{"formula": "Rh₆Sc₂B", "sg": "#225", "case": "neutral scandium-on-rhodium antisite defect (ScRh), 36-site supercell", "xc": "r2SCAN", "mean radial shift ⟨Δr⟩ of the defect's first neighbours (negative if inward) [Å]": 0.199, "maximum host-atom displacement [Å]": 0.199}
{"formula": "Y₅P₄S", "case": "thin (100)-oriented layer, ~9 Å thick ({310} of the parent cubic lattice), outermost Y replaced by Sc", "xc": "HSE03", "work function [eV]": 3.7}
{"formula": "Ga2BP3", "sg": "P3m1", "case": "neutral B vacancy (site 1 of 2), 48-atom cell, from the pure elements", "xc": "MS1", "remark": "doubtful: it includes the strain energy of another functional's geometry", "defect formation energy [eV]": 2.3}
{"formula": "Nb₆TaC₃N₄", "sg": "#8", "case": "chlorine at the nitrogen position (ClN) (site 4 of 4), site fraction 1/12", "xc": "PBEsol", "substitution energy [eV]": 2.1}
{"formula": "ScHfTaO6", "sg": "P42nm", "case": "neutral Ta vacancy, 36-atom cell", "xc": "r2SCAN", "net magnetic moment of the simulation cell (spin only) [μB]": 5, "maximum atom-resolved spin moment [μB]": 1.099}
{"formula": "MgScHfFe", "sg": "P4mm", "case": "(110) surface, 10.8 Å film", "xc": "r²SCAN+rVV10", "density of electronic states g(E) within roughly 0.2 eV on either side of the Fermi level [states/eV per atom]": 0.604}
{"formula": "scheelite-type YVO4", "sg": "I41/a", "case": "(101) surface, 4.6 Å film", "xc": "AM05", "electron affinity (EA) [eV]": 3.2}
{"formula": "GaInNSb", "sg": "#31", "xc": "HSE06", "density of electronic states g(E) within roughly 0.4 eV on either side of the Fermi level [states/eV per atom]": 0.126}